Compound  Symmetry  Case  Method  Remark  Defect formation enthalpy ΔHf [eV]
B3P2Sb  P3m1  neutral Sb self-interstitial, 24-atom cell, from the pure elements  PBE+D3(BJ)  doubtful: it includes the strain energy of another functional's geometry  7.08
Cd4Se3S  P-43m  neutral Se vacancy, 32-atom cell, from the pure elements  PET-OMat-S (machine-learned potential)  -  2.67
AlBNSb  R3m  neutral Sb vacancy, 28-atom cell, from the pure elements  DFT (PBE)  doubtful: it includes the strain energy of another functional's geometry  0.30
MoSSe  -  neutral Se-on-S antisite in a sheet, 36-atom cell, from the pure elements  DFT (PBEsol)  -  0.36
HfZrSe2Te2  Pm  neutral Zr vacancy, 24-atom cell, from the pure elements  PET-OMAD-S (machine-learned potential)  doubtful: it includes the strain energy of another functional's geometry  4.95
NbTa2N3  P-6  neutral antisite Ta on the Nb sublattice, 36-atom cell, from the pure elements  DFT-LDA  -  0.01
PdNb2S3Se3  -  neutral Nb vacancy (next to 4 S and 3 Se) in a sheet, 27-atom cell, from the pure elements  PET-OMat-S (machine-learned potential)  -  5.07
chalcopyrite zinc germanium phosphide  -  neutral Zn vacancy, 32-atom cell, from the pure elements  DFT (PBE)  -  2.95
tin ditelluride  I41/amd  neutral Sn vacancy, 24-atom cell, Sn-rich  r2SCAN meta-GGA  -  1.56
orthorhombic dicalcium silicide  Pnma  neutral Ca vacancy (3-fold site), 24-atom cell, Ca-rich  MACE-MPA-0 (machine-learned potential)  -  1.91
PtPdSi2  Pmn21  neutral Si vacancy (site 2 of 2), 32-atom cell, from the pure elements  DFT-LDA  -  0.93
Al6PAs3Sb2  Pmm2  neutral Sb vacancy (site 1 of 2), 24-atom cell, from the pure elements  WC  doubtful: it includes the strain energy of another functional's geometry  2.82